Li₄BH₄Cl₃ (space group P31c) was studied in r2SCAN, where its d_33,max equals 16.7 pC/N, its maximum longitudinal piezoelectric constant e_33 equals 0.41 C m⁻², its largest thin-film transverse piezoelectric coefficient e31,f equals 0.29 C m⁻², its g_33,max equals 298.0 mV m/N, its maximum piezoelectric energy-harvesting FOM (e31,f)²/(ε_0ε_r) equals 1.6 GPa and its lowest principal piezoelectric d coefficient (E ∥ polar axis) equals -6.8 pC/N.